Within optB88-vdW, PbSnSTe [#123] (P = 1 GPa) is found to have a calculated band gap E_g of 0.00 eV.

Within HSE06, SnGeS2 [#31] is found to have a calculated band gap E_g of 1.40 eV.

YAlO3 [#167] was studied in HSE06, where its calculated band gap E_g equals 6.77 eV.

Within HSE06@PBE, moissanite-6H (SiC) is found to have a calculated band gap E_g of 2.97 eV. Experimentally, it has a band gap of 3.03 eV (6H, 0 K, indirect).